First-principles data

| formula | space group | method | result |
|---|---|---|---|
| Na₃RuBr₇ | No. 8 | r2SCAN+rVV10 | avg. Bader vol. (Na) 10.0 Å^3; avg. Bader vol. (Ru) 14.1 Å^3; avg. Bader vol. (Br) 38.8 Å^3 |
| Hf₃FeGa₃Ge₂ | No. 189 | r²SCAN | density of states at the Fermi level 0.48 per eV per atom |
| Sr₃Fe₂MoO₉ | No. 164 | r2SCAN+U | B/G ratio 1.85; longitudinal elastic wave velocity (v_l) 7.06 km s⁻¹; sound velocity v_T (shear mode) 3.96 km s⁻¹; average speed of sound 4.41 km s⁻¹; characteristic Debye temperature Θ 568 K; theoretical minimum κ_L 1.6 W/m·K |
| YBi(PO4)2 | I-4m2 | r²SCAN | shortest P–O bond length 1.54 angstrom; shortest Y–O bond length 2.35 angstrom; shortest Bi–O bond length 2.38 angstrom |